Computed values

* ZrH2Cl6 (space group C2/c): r2SCAN+rVV10 H NQCC (absolute value) 0.160 MHz, highest H NQR frequency 0.121 MHz
* NbNi4Al (space group C2/m, no. 12): r²SCAN Al NQCC (absolute value) 1.84 MHz, highest Al NQR frequency 0.521 MHz
* Bi2ZnSnO6 (space group P21/c): r²SCAN Zn NQCC (absolute value) 6.72 MHz, highest Zn NQR frequency 1.86 MHz, zz component of the Sn electric-field-gradient tensor in its principal axis system 2.26 ×10²¹ V/m², EFG asymmetry (Sn) 0.68
* CaPdSn (space group Pnma, no. 62): r²SCAN Pd NQCC (absolute value) 118 MHz, highest Pd NQR frequency 34.8 MHz, zz component of the Sn electric-field-gradient tensor in its principal axis system 11.5 ×10²¹ V/m², EFG asymmetry (Sn) 0.57
* C18H14N4OS (space group P21, no. 4): r2SCAN+rVV10 S NQCC (absolute value) 35.8 MHz, highest S NQR frequency 19.3 MHz
* Sc2Co2Ge (space group C2/c, no. 15): r²SCAN Co NQCC (absolute value) 14.7 MHz, highest Co NQR frequency 3.13 MHz, zz component of the Ge electric-field-gradient tensor in its principal axis system -7.35 ×10²¹ V/m², EFG asymmetry (Ge) 0.17, Ge NQCC (absolute value) 34.8 MHz, highest Ge NQR frequency 5.79 MHz
* ZnTiF6·6H2O (space group R-3): r2SCAN+rVV10 Ti NQCC (absolute value) 1.16 MHz, highest Ti NQR frequency 0.249 MHz, zz component of the O electric-field-gradient tensor in its principal axis system -14.6 ×10²¹ V/m², EFG asymmetry (O) 0.69, O NQCC (absolute value) 9.01 MHz, highest O NQR frequency 2.51 MHz
* Mg2CuAu8 (space group Immm, no. 71): r²SCAN Cu NQCC (absolute value) 5.32 MHz, highest Cu NQR frequency 2.66 MHz
* CaMgAg (space group Pnma): r²SCAN Mg NQCC (absolute value) 2.30 MHz, highest Mg NQR frequency 0.689 MHz, zz component of the Ag electric-field-gradient tensor in its principal axis system 5.18 ×10²¹ V/m², EFG asymmetry (Ag) 0.92
* Ca2Ni3Rh (space group R-3m, no. 166): r²SCAN Ni NQCC (absolute value) 5.10 MHz, highest Ni NQR frequency 2.55 MHz, zz component of the Rh electric-field-gradient tensor in its principal axis system -7.42 ×10²¹ V/m², EFG asymmetry (Rh) 0.00
* NiVO3 (space group P-1, no. 2): r2SCAN+U V NQCC (absolute value) 5.79 MHz, highest V NQR frequency 1.20 MHz
* Nb2Ir2GaSb (space group I-42d, no. 122): r²SCAN Ga NQCC (absolute value) 3.00 MHz, highest Ga NQR frequency 1.50 MHz, zz component of the Sb electric-field-gradient tensor in its principal axis system 1.43 ×10²¹ V/m², EFG asymmetry (Sb) 0.00, Sb NQCC (absolute value) 18.7 MHz, highest Sb NQR frequency 5.62 MHz
* SrAl2SiS6 (space group C2/c, no. 15): r2SCAN+rVV10 Al NQCC (absolute value) 6.08 MHz, highest Al NQR frequency 1.81 MHz, zz component of the Si electric-field-gradient tensor in its principal axis system -1.91 ×10²¹ V/m², EFG asymmetry (Si) 0.77
* RbK3In2I6 (space group C2/m, no. 12): r2SCAN+rVV10 In NQCC (absolute value) 4.09 MHz, highest In NQR frequency 0.671 MHz
* SrIrPdGaSn (space group P4/nmm, no. 129): r²SCAN Pd NQCC (absolute value) 48.2 MHz, highest Pd NQR frequency 14.5 MHz, zz component of the Ga electric-field-gradient tensor in its principal axis system 0.28 ×10²¹ V/m², EFG asymmetry (Ga) 0.00, Ga NQCC (absolute value) 1.16 MHz, highest Ga NQR frequency 0.582 MHz
* Ru2MoSi (space group P4/mmm, no. 123): r²SCAN Mo NQCC (absolute value) 2.79 MHz, highest Mo NQR frequency 0.838 MHz, zz component of the Si electric-field-gradient tensor in its principal axis system -1.59 ×10²¹ V/m², EFG asymmetry (Si) 0.00
* SrTiPd6 (space group P4/mmm, no. 123): r²SCAN Ti NQCC (absolute value) 1.42 MHz, highest Ti NQR frequency 0.305 MHz
* Rb4AsCl (space group I41/amd, no. 141): r2SCAN+rVV10 As NQCC (absolute value) 8.87 MHz, highest As NQR frequency 4.43 MHz, zz component of the Cl electric-field-gradient tensor in its principal axis system 0.22 ×10²¹ V/m², EFG asymmetry (Cl) 0.00, Cl NQCC (absolute value) 0.425 MHz, highest Cl NQR frequency 0.212 MHz
* Cs2KAsO4 (space group P21/m): r²SCAN As NQCC (absolute value) 13.3 MHz, highest As NQR frequency 6.79 MHz
* CsNaCeCl6 (space group P-31c, no. 163): r2SCAN+rVV10 Na NQCC (absolute value) 0.130 MHz, highest Na NQR frequency 0.065 MHz, zz component of the Ce electric-field-gradient tensor in its principal axis system -1.27 ×10²¹ V/m², EFG asymmetry (Ce) 0.00, zz component of the Cl electric-field-gradient tensor in its principal axis system 3.77 ×10²¹ V/m², EFG asymmetry (Cl) 0.25
* InGa2F9 (space group P321): r²SCAN Ga NQCC (absolute value) 2.25 MHz, highest Ga NQR frequency 1.13 MHz
* NbNiRuZn (space group I-4m2, no. 119): r²SCAN Ni NQCC (absolute value) 0.991 MHz, highest Ni NQR frequency 0.496 MHz, zz component of the Ru electric-field-gradient tensor in its principal axis system 1.57 ×10²¹ V/m², EFG asymmetry (Ru) 0.00, Ru NQCC (absolute value) 17.4 MHz, highest Ru NQR frequency 5.23 MHz
* perovskite calcium zirconium sulfide (space group Pnma, no. 62): r²SCAN Zr NQCC (absolute value) 8.02 MHz, highest Zr NQR frequency 2.20 MHz
* MoO2ICl (space group Cc, no. 9): r2SCAN+rVV10 I NQCC (absolute value) 659 MHz, highest I NQR frequency 198 MHz, zz component of the Cl electric-field-gradient tensor in its principal axis system 13.7 ×10²¹ V/m², EFG asymmetry (Cl) 0.20, Cl NQCC (absolute value) 27.0 MHz, highest Cl NQR frequency 13.6 MHz
* Na2SrCl4 (space group Cmcm): r2SCAN+rVV10 Sr NQCC (absolute value) 31.7 MHz, highest Sr NQR frequency 4.84 MHz
* Mn2Rh9Zn (space group P4/mmm, no. 123): r²SCAN Zn NQCC (absolute value) 0.921 MHz, highest Zn NQR frequency 0.273 MHz
* ScZr4TiSi4 (space group P4/m, no. 83): r²SCAN Zr NQCC (absolute value) 10.6 MHz, highest Zr NQR frequency 3.14 MHz, zz component of the Ti electric-field-gradient tensor in its principal axis system 0.68 ×10²¹ V/m², EFG asymmetry (Ti) 0.49, Ti NQCC (absolute value) 4.07 MHz, highest Ti NQR frequency 0.851 MHz
* RbGeVSe3 (space group P21/m, no. 11): r2SCAN+rVV10 Ge NQCC (absolute value) 44.2 MHz, highest Ge NQR frequency 7.34 MHz, zz component of the V electric-field-gradient tensor in its principal axis system 3.34 ×10²¹ V/m², EFG asymmetry (V) 0.31, V NQCC (absolute value) 4.20 MHz, highest V NQR frequency 0.892 MHz
* ThCu2Ge2 (space group I4/mmm, no. 139): r²SCAN Cu NQCC (absolute value) 7.43 MHz, highest Cu NQR frequency 3.72 MHz, zz component of the Ge electric-field-gradient tensor in its principal axis system 9.77 ×10²¹ V/m², EFG asymmetry (Ge) 0.00, Ge NQCC (absolute value) 46.3 MHz, highest Ge NQR frequency 7.72 MHz
* Gd3Mg2Au3Al (space group Amm2): r²SCAN Al NQCC (absolute value) 1.57 MHz, highest Al NQR frequency 0.470 MHz
* ZrTi2Pd (space group P4/mmm, no. 123): r²SCAN Ti NQCC (absolute value) 9.83 MHz, highest Ti NQR frequency 2.11 MHz, zz component of the Pd electric-field-gradient tensor in its principal axis system -6.02 ×10²¹ V/m², EFG asymmetry (Pd) 0.00, Pd NQCC (absolute value) 96.0 MHz, highest Pd NQR frequency 28.8 MHz
* C14H10Br2Cu2N4 (space group C2/c, no. 15): r2SCAN+rVV10 Br NQCC (absolute value) 152 MHz, highest Br NQR frequency 82.1 MHz